{"compound": "polar orthorhombic (Pca21) Hf0.5Zr0.5O2 with Yb on 6.25% of the cation sites and compensating vacancies on 1.56% of the O sites", "system": "0 GPa, one Hf15Zr15Yb2O63 quasirandom supercell, spatially uniform +P to −P switching, cross-plane oxygen motion through Pbcm", "method": "r²SCAN+rVV10", "remark": "this method missed its lab check; real films switch at far lower fields", "theoretical intrinsic coercivity from the steepest slope of the polarization-reversal path, forward [MV/cm]": 17.8, "homogeneous-switching coercive field from the path's steepest slope, backward [MV/cm]": 15.9}
{"compound": "Sc-doped wurtzite GaN with Sc on 41.7% of cation sites", "system": "no applied stress, one quasirandom Ga28Sc20N48 supercell, single-domain homogeneous reversal by way of the h-BN-type structure", "method": "LDA", "remark": "the same calculation in r2SCAN+rVV10 missed its lab check; real films switch at far lower fields", "theoretical intrinsic coercivity from the steepest slope of the polarization-reversal path, forward [MV/cm]": 11.6, "homogeneous-switching coercive field from the path's steepest slope, backward [MV/cm]": 11.7}
{"compound": "polar o-Hf0.5Zr0.5O2 co-doped on the cation sublattice with Y (12.5%) and Ta (12.5%)", "system": "0 GPa, one Hf12Zr12Y4Ta4O64 quasirandom supercell, spatially uniform +P to −P switching, cross-plane oxygen motion through Pbcm", "method": "LDA", "remark": "the same calculation in r2SCAN+rVV10 missed its lab check; real films switch at far lower fields", "theoretical intrinsic coercivity from the steepest slope of the polarization-reversal path, forward [MV/cm]": 16.6, "homogeneous-switching coercive field from the path's steepest slope, backward [MV/cm]": 17.8}
{"compound": "polar orthorhombic (Pca21) Hf0.5Zr0.5O2 with Er on 6.25% of the cation sites and compensating vacancies on 1.56% of the O sites", "system": "stress-free boundary conditions, one quasirandom Hf15Zr15Er2O63 simulation cell, whole-cell polarization switching that swaps polar and spacer layers", "method": "PBEsol", "remark": "the same calculation in r2SCAN+rVV10 missed its lab check; real films switch at far lower fields", "theoretical intrinsic coercivity from the steepest slope of the polarization-reversal path, forward [MV/cm]": 10.4, "homogeneous-switching coercive field from the path's steepest slope, backward [MV/cm]": 8.8}
{"compound": "polar orthorhombic (Pca21) Hf0.5Zr0.5O2 with Sc on 6.25% of the cation sites and compensating vacancies on 1.56% of the O sites", "system": "(111)-oriented film at -1% epitaxial strain, biaxial, one Hf15Zr15Sc2O63 special quasirandom structure, uniform switching through the t-phase", "method": "PBEsol", "remark": "the same calculation in r2SCAN+rVV10 missed its lab check; real films switch at far lower fields", "theoretical intrinsic coercivity from the steepest slope of the polarization-reversal path, forward [MV/cm]": 12.3, "homogeneous-switching coercive field from the path's steepest slope, backward [MV/cm]": 11.1}
{"compound": "polar o-ZrO2 co-doped on the cation sublattice with Gd (12.5%) and Nb (12.5%)", "system": "σ = 0, Zr24Gd4Nb4O64 SQS (one configuration), homogeneous P reversal through P4_2/nmc", "method": "r²SCAN+rVV10", "remark": "this method missed its lab check; real films switch at far lower fields", "theoretical intrinsic coercivity from the steepest slope of the polarization-reversal path, forward [MV/cm]": 5.7, "homogeneous-switching coercive field from the path's steepest slope, backward [MV/cm]": 6.8}
{"compound": "Pca2₁ Hf0.5Zr0.5O2 with 12.5% Te on the cation sites", "system": "stress-free boundary conditions, one quasirandom Hf14Zr14Te4O64 simulation cell, whole-cell polarization switching that swaps polar and spacer layers", "method": "PBEsol", "remark": "the same calculation in r2SCAN+rVV10 missed its lab check; another path to the same state is lower; real films switch at far lower fields", "theoretical intrinsic coercivity from the steepest slope of the polarization-reversal path, forward [MV/cm]": 17.2, "homogeneous-switching coercive field from the path's steepest slope, backward [MV/cm]": 15.1}
{"compound": "polar orthorhombic (Pca21) HfO2 with Sr on 3.12% of the cation sites and compensating vacancies on 1.56% of the O sites", "system": "(111)-oriented film at +2% epitaxial strain, biaxial, one Hf31SrO63 special quasirandom structure, uniform switching through the t-phase", "method": "LDA", "remark": "the same calculation in r2SCAN+rVV10 missed its lab check; the tetragonal structure is no minimum here, so the path may pass by others; real films switch at far lower fields", "theoretical intrinsic coercivity from the steepest slope of the polarization-reversal path, forward [MV/cm]": 11.5, "homogeneous-switching coercive field from the path's steepest slope, backward [MV/cm]": 9.4}